LiC₈ (space group P6/mmm, no. 191)
functional: r²SCAN
intrinsic resistivity at 300 K: 3.7 micro-ohm cm

NbTi₂C₂N (space group Immm, no. 71)
functional: r²SCAN
ΔH_f: -1.19 eV/atom

GaPtTa (space group P6₃/mmc, no. 194)
functional: r²SCAN
magnetic moment per atom: 0.00 Bohr magnetons per atom

VY₂O₅ (space group Pnma, no. 62), temperature: 300
functional: r²SCAN
four-phonon scattering fraction for heat-carrying modes at 300 K from the Boltzmann transport equation with r2SCAN: 3.2 %
r2SCAN BTE mean free path Λ_50 at 50% thermal conductivity accumulation at 300 K: 64.5 nm

Mg₂SeS (space group Pna2₁, no. 33)
functional: r²SCAN
compression modulus: 54 GPa

Hf₂B₂C (101̄2) surface (space group P6₃/mmc, no. 194)
functional: r²SCAN
surface energy per unit area: 2.92 J m⁻²

Ni₄AsPO₈F₂ (space group P2₁/c, no. 14), temperature: 300
functional: Boltzmann equation in PET-OMat, on a structure that the potential relaxed and DFT didn't
four-phonon scattering fraction for heat-carrying phonons at 300 K (BTE, MLIP): 8.0 %
thermal-conductivity-weighted median phonon mean free path at 300 K from the BTE with a machine-learning interatomic potential: 21.7 nm
lattice contribution to the a-axis thermal conductivity at 300 K (MLFF + BTE): 2.25 W/m·K
bb component of the lattice thermal conductivity tensor at 300 K (BTE with MLIP force constants): 2.84 W/m·K
κ_ph ∥ c (300 K, BTE, ML potential): 2.52 W/m·K

CoCaN (space group P4₂/mmc, no. 131)
functional: HSE
calculated energy gap: 0.74 eV

CoFe₂Mn (space group F4̄3m, no. 216)
functional: r²SCAN
ΔH_f: 0.01 eV/atom

MoO₃ (space group P6₃, no. 173)
functional: r²SCAN+U
ΔH_f: -1.85 eV/atom
experiment: MoO3 (MoO3 type, Pnma): formation enthalpy = -745.6 kJ/mol (298 K)

Hf₃YKCN₄ (space group R3m, no. 160)
functional: r²SCAN
volume: 13.8 Å³ per atom

NbNa₂N₂ (space group R3̄m, no. 166)
functional: r²SCAN+rVV10
minimum ħω_p over polarizations: 1.04 eV
ratio of the second-largest to the largest principal plasma energy: 1
flat-surface solar absorptance: 66 %
visible light transmission (VLT) at 10 nm film thickness: 62 %
Q_LSP (−ε′/ε″) at 1064 nm: 0.50
reflectance at 1064 nm: 52 %